Simulation summary

formula; theory; remark; nearest C neighbor distance in the transition-state geometry of the most favorable hop [angstrom]; zTS − z_top(clean) for the lowest-barrier hop [angstrom]; Bader charge at the transition state of the lowest-barrier hop [e]; magnitude of the adatom's Hirshfeld magnetic moment (spin only) at the easiest hop's transition state [μ_B]
single Co atom adsorbed on the Cu(111) surface at 1/4 ML C coverage; r2SCAN+rVV10; "functionals disagree on its spin; the added element's arrangement is assumed"; 1.75; 0.85; 0.53; 1.92